Calculated properties

* OH-terminated α-cristobalite SiO2(101) with 4.9 single Si-OH groups per nm², band of the O-H stretch of weakly hydrogen-bonded OH bonded to Si (the higher in wavenumber of 2 such; 2 modes per cell) at the reacting site after the step O-Ru(C5H5)* + HCOOH → O-Ru(O2CH)* + CpH (earlier: RuCp2 binds at O-H and loses Cp as CpH), simulation cell of 1.6 nm²: r2SCAN+rVV10 (remark: such values missed their lab check in r2SCAN+rVV10; the product may have lower forms) lowest harmonic frequency in the band 3737 1/cm, harmonic frequency ω of the band's highest-frequency mode 3769 1/cm
* Si(100)-p(2×2) (clean, buckled dimers), band of the torsion of CH3 bonded to N (mixed with the motion of the slab's own bonds; 3 modes per cell) at the reacting site after the step HfCp(NMe2)3 → Hf(C5H5)(NMe2)2* + NMe2*, simulation cell of 1.2 nm²: r2SCAN+rVV10 (remark: the product may have lower forms; less sure, as it couples to atoms that were held) lowest harmonic frequency in the band 348 1/cm, harmonic frequency ω of the band's highest-frequency mode 364 1/cm